Simulation summary

When AgIn2LiS4 (I-4) (constrained to the LiAgIn2Se4 lattice) is calculated with r²SCAN+D3(BJ), the calculated lowest direct band-gap energy E_dir is 1.509 eV.
When Li2S4SnSr (I-42m) ([100] axis strained uniaxially by +1.2%) is calculated with PBEsol (remark: without LO-TO splitting), the highest Γ-point phonon frequency is 373 cm^-1.
When Sr2HfSnO6 (C2/m) (at 12 GPa) is calculated with PBEsol (remark: doubtful), the me* is 0.52 m_0.
When a two-dimensional (2D) nanosheet of cobalt bromide is calculated with PBEsol (remark: without LO-TO splitting), the highest Γ-point phonon frequency is 209 cm^-1.